crystal, symmetry, system, method, mean density of states in a window of roughly ±0.4 eV centred on EF [states/eV per atom]
Sr2Pd3AlSi4, P-4m2, "neutral Al interstitial, 30-atom cell", optB88-vdW, 0.340
BaPtCu, P-6m2, "La replacing Ba, 1 in 8", SOGGA, 0.434